Sr2Zn3Ge (space group R-3m) | PBEsol | lowest zone-center optical phonon frequency (negative if imaginary) 84.72 cm⁻¹ | ab-plane electron-phonon resistivity at 300 K 44.33 μΩ-cm | phonon contribution to the c-axis resistivity at 300 K 27.04 μΩ-cm | dimensionless electron–phonon coupling λ_el-ph 0.802 | electron MFP at 300 K 3.494 nm
K2VCl3F (space group Immm) | MS1 (remark: not the ground state) | hole effective mass (harmonic mean over directions) 2.472 m0 | maximum atom-resolved spin moment 2.666 Bohr magnetons
In2N4SnZn (space group Pm, monoclinic) | MACE-MPA-0+D3(BJ) (machine-learned potential) | formation energy 0.0 eV per atom
Al5Cu (space group P-1, triclinic) | PBEsol | dimensionless electron–phonon coupling λ_el-ph 0.415 | electron MFP at 300 K 14.41 nm
Sc4Mo4Sn3Ge (space group I4mm) | HSE12s+SOC | average volume per atom 19 Å³/atom
Al2BNP2 (space group Cm, monoclinic) | DD-PBE0 | calculated lowest direct band-gap energy E_dir 1.091 eV
Cd3Sn3Se5Te (space group P3m1) | PBEsol | hole effective mass (harmonic mean over directions) 0.556 m0
AuMoTi2 (space group Fm-3m, cubic) | r2SCAN | electrical resistivity at 300 K 24 μΩ-cm
HgMg2SeTe2 (space group Cm, monoclinic), cell parameters taken from Cd2HgSeTe2 | HSE12s | calculated energy band gap 1.7 eV
ordered Mg0.75Zn0.25Te (space group P-43m, cubic) | HLE16 | average electronic part of the relative permittivity 4.752 | n_avg (long-wavelength limit, mean over directions) 2.180 | birefringence Δn (n_e − n_o) 0.000
Pt2Te2SeS (space group Pm) | PET-OMat-S (machine-learned potential) | formation energy -0.4 eV per atom
AuLaPdZn (space group R3m, rhombohedral) | PBEsol | formation energy -0.7 eV per atom
As3Ga2In2P (space group P3m1, trigonal), uniaxial strain ε = +1.2% along [0001] | r2SCAN+rVV10+SOC | E_strain 1.483 meV atom⁻¹ | axial stress under uniaxial loading (tensile positive) 1.594 GPa
BeHgS4Zn2 (space group R3m, rhombohedral) | PBEsol | incompressibility 75 GPa
La7Se12Y (space group C2, monoclinic) | r2SCAN | average volume per atom 35 Å³/atom
chalcopyrite AgGaS2 (space group I-42d), -1.5% biaxial strain in the (110) plane | PBEsol | lowest zone-center optical phonon frequency (negative if imaginary) 29.19 cm⁻¹